formula  case  functional  remark  ¹⁷O quadrupole coupling constant (C_Q) [MHz]
amorphous Ga-Zn oxide (Ga:Zn = 5:1)  O atom (bonded to 3 Ga at 1.91 to 1.98 Å), defect-free, quenched sample 8  LAK on r2SCAN geometries  such values missed their lab check; a learned potential made the glass  5.61